Calculated properties

KAl3(SO4)2(OH)6 (space group R-3m)
functional: DFT-r2SCAN
energy above hull (E_hull): 0.0 meV atom⁻¹
E_coh per atom: 4.74 eV atom⁻¹
volumetric mass density: 2.83 g/cm3
experiment: density 2.69 g/cm³ (alunite)

Cs₄TlSbCl₁₂ (space group I4₁/amd, no. 141)
functional: r²SCAN+rVV10
energy above hull (E_hull): 0.0 meV atom⁻¹
E_coh per atom: 3.01 eV atom⁻¹
volumetric mass density: 3.89 g/cm3
ΔH_f (incl. SOC): -1.673 eV atom⁻¹